First-principles data

Compound & Symmetry & Case & Method & Electron affinity [eV] \\
\hline
caesium tetrabromozincate(001) slab & Pnma, orthorhombic & top layer Cs, then 2 Br, from the bulk band edges & HSE06 hybrid DFT & 1.48 \\
BeCd4Te5(132) slab & I-4, tetragonal & top layer Te, then Cd4BeTe3, from the bulk band edges & r2SCAN+rVV10 & 3.93 \\
Mo6NaCl13(01-1) slab & P-1, triclinic & top layer Na (out of NaCl), then Cl (out of NaCl) and Cl, from the bulk band edges & r2SCAN+U+rVV10 & 3.68 \\
ordered CdTe0.75Se0.25(110) slab & P-43m, cubic & top layer Cd2TeSe, then Cd, from the bulk band edges & HSE06 hybrid DFT & 4.36 \\